At the optB88-vdW level, the hexagonal CuPt3Y2 (10-10) surface (space group P6_3/mmc, #194) (4.7 Å thin film) (remark: doubtful: it includes the strain energy of another functional's geometry) shows a surface energy per unit area of 1.64 J/m².

At the DFT (LDA) level, Nb shows a density of states N(E) averaged over approximately EF ± 0.4 eV of 1.453 states/eV per atom.

According to DFT (LDA), substitutional cadmium on the zinc site (CdZn) in tetragonal AgGaZn (space group I4mm, #107) (1 out of 9) has a density of states N(E) averaged over approximately EF ± 0.4 eV of 0.243 states/eV per atom.

At the DFT-PBEsol level, the trigonal Ag7Pd2 (10-10) surface (space group P-31m, #162) (17.0 Å thin film) shows a density of states N(E) averaged over approximately EF ± 0.2 eV of 0.323 states/eV per atom.

According to PET-OMAD-S (machine-learned potential), the (001) surface of Ca2In2Bi3 (space group C2/m) (10.5 Å film) (remark: doubtful) has a surface energy per unit area of 0.40 J/m².

According to r2SCAN+rVV10, Fe substituting for Al (site 2 of 2) in In3AlAs4 (space group Cm) (1 in 6) has an energy of substitution of 1.96 eV.

According to DFT-HSE06, LaCuO3 (space group R-3c) has a density of states N(E) averaged over approximately EF ± 0.4 eV of 0.197 states/eV per atom.

At the DFT-HSE06 level, tetragonal LuSn2Zn (space group P4/nmm, #129) (remark: doubtful: it includes the strain energy of another functional's geometry) shows a formation energy from the elements of -0.41 eV atom⁻¹.